r2SCAN+rVV10 gives a top Co atom (originally bonded to 5 Cl) carrying 1 CO on CoCl<sub>2</sub>(10-14) surface (A = 1.49 nm² per surface cell) (remark: another spin state is close in energy) an atomic charge of Co from Bader analysis of 1.23 e, an overall QTAIM (Bader) charge of the ligands of -0.02 e, an outward relaxation of the Co atom of 0.32 Å, a d<sub>min</sub>(Co–surface) of 2.40 Å and a CN of Co to the surface (remaining bonds, excluding ligands) of 5.